Calculated properties

SCAN+rVV10 gives NbCa2O4 in No. 139 a calculated VBM–CBM gap of 0.00 eV.
r²SCAN predicts that MgCuAgSiS4 in No. 82 has a volume of 20.0 Å3/atom.